DFT results

compound, space group, case, method, remark, result
SrTaRu2Si2, P4mm, -, MACE-MPA-0 (machine-learned potential), -, K_0 72 GPa
W4VN5, I4/m, at 3 GPa, BLYP, doubtful, net spin moment 0.22 Bohr magnetons per atom
CdZrN2, R-3m, -, LAK, -, volume 13.4 Å3/atom
PtNi3Ge2Si2, Pm, -1.5% uniaxial strain along [001], GGA-PBE, -, distance from Ni to its farthest first-shell neighbor 2.945 Å; mean transverse strain ε_trans 0.483 %
Fe4Co, Fmmm, -, GGA-PBE, doubtful, DOS within ~0.2 eV of E_F 0.815 states/eV per atom
bütschliite K2CaC2O6, -, biaxially strained by -1% in the (10-10) plane, GGA-PBEsol, -, static dielectric constant κ 7.0
MoS2, -, "sheet, +3% biaxial strain in its plane", non-SCC DFTB+LJ (tight binding), -, CBM effective mass 0.56 m_0
Ba2ZrPbO6, Fm-3m, -, WC, -, CBM effective mass 0.37 m_0
BaAlGaO3H2, P-62c, -, SevenNet-0 (machine-learned potential), -, volume 13.4 Å3/atom
Mg5ZnSe6, C2/m, -, GGA-PBEsol, -, Debye temperature from elastic constants 370.8 K
Ca2Mg4AsBi3, P3m1, -, GGA-PBEsol, -, m_h* (harmonic average over directions) 0.132 m_0
gamma-dicalcium silicate, -, -, HSE06@PBE, -, calculated energy gap 5.97 eV
lithium nitrate, R-3c, "under uniaxial strain of +1% in the [11-20] direction, other dimensions fixed", GGA-PBEsol, -, static dielectric constant κ 7.2
Mg4HfSiO8, C2/m, -, r²SCAN, -, volume 10.6 Å3/atom
Pb5C3, Pmm2, -, GGA-PBEsol, -, DOS within ~0.2 eV of E_F 0.288 states/eV per atom
WCrAl10, P312, -, SevenNet-l3i5 (machine-learned potential), -, ΔH_f -0.17 eV per atom